Calculated properties

DD-PBE0 on HSE06 geometries run on zinc-blende InP (F-43m), In_P, charge +3, spin 1/2, about Cs symmetry (remark: this charge is never the stable one) finished: net spin on all the In atoms = 0.62 electrons, net spin on all the P atoms = 0.38 electrons